Calculated properties

amorphous oxide of Ga and Zn in the atomic ratio 2:1, O atom (neighbours Ga at 1.85 Å (which has 4 O), Ga at 1.86 Å (4 O), Zn at 1.99 Å (4 O)), defect-free, quenched sample 8, 1 eV broadening, energy scale calibrated to ZnO's measured peak by r²SCAN with half a core hole (remark: such values missed their lab check; a learned potential made the glass) -> onset of the O K-edge absorption (where the cross-section reaches 0.25 Mb) 532.64 eV, centroid of the O K-edge absorption (over 528 to 548 eV) 539.03 eV, peak energy of the O K-edge absorption (1st of 2 peaks) 535.1 eV, peak energy of the O K-edge absorption (2nd of 2 peaks) 540.1 eV
cubic Sc2O3 in Ia-3, Al on Sc's site next to F on O's site, charge 0, C1 symmetry, atom: the defect's Al, with 5 O and 1 F as neighbours by HSE06 at r²SCAN's lattice -> single-atom (Einstein) wavenumber (stiffest axis, with all other atoms held) 429 cm-1
rutile stannic oxide in P4_2/mnm, #136, complex formed by an In atom occupying a Sn lattice site and a Nb atom occupying a Sn lattice site, charge +1, spin 1/2, about Cs symmetry, nucleus: Sn with 6 O at 2.05 to 2.08 Å, 4.77 Å from the atom with the most spin, mean of 2 alike by PBEsol on HSE06 geometries -> net spin on the atom (in its Voronoi cell) -0.001 electrons
monoclinic hafnium dioxide, complex formed by a C atom occupying an O lattice site and a Lu atom occupying a Hf lattice site, in its lowest form at each charge by DD-r²SCAN (remark: the supercell may bias an open shell's anisotropy; not checked against measurements) -> lowest principal value of the elastic dipole (positive if it expands the crystal) (charge +2, Fermi level at the valence band top) -4.0 eV, middle principal value of the elastic dipole (positive if it expands the crystal) (charge +2, Fermi level at the valence band top) 7.6 eV, highest principal value of the elastic dipole (positive if it expands the crystal) (charge +2, Fermi level at the valence band top) 9.9 eV
SiF4 on (131)-oriented C54 TiSi2 with a mixed Si/Ti terminating layer (crystal axes chosen so that a < b < c) by rev-vdW-DF2 -> shortest bond from adsorbate F to surface Ti 2.28 Å, longest F-Si bond length within the adsorbate 1.61 Å
CH3 adsorbed on Al-terminated Al3Ti(110) precovered with 10.0 Cl per nm², 1.4 nm² cell by rev-vdW-DF2 (remark: this method missed its lab check on clean surfaces; the surface itself rearranges; the layer rearranges into a lower form than its reference; an adsorbed state may be short-lived; may include a further rebuilding of the surface) -> adsorption energy (negative if bound) -1.25 eV, change in adsorption energy from the clean surface (positive if weaker) 0.68 eV
clean ZrN(100) surface, ordered monolayer of the thiol C10H5F17S (R-SH → RS* + ½ H2, R = 1H,1H,2H,2H-perfluorodecyl), 2.73 molecules per nm², 2 per cell by optB88-vdW on rev-vdW-DF2 geometries (remark: this kind of calculation missed its lab check; such changes were mostly too negative; noisy by about 0.05 eV) -> change in work function on coating 1.05 eV
divanadium nitride in P-31m, #162, vacancy-assisted Si migration, on V's site, paired with a vacancy of V by RPBE on r²SCAN geometries (remark: not checked against measurements; activation energies built on it missed their lab check) -> migration barrier (along [001]) 2.57 eV, upper bound on the migration barrier (in all three dimensions) 2.68 eV, top of the highest hop in which the guest moves (above the lowest guest-vacancy pair) 2.41 eV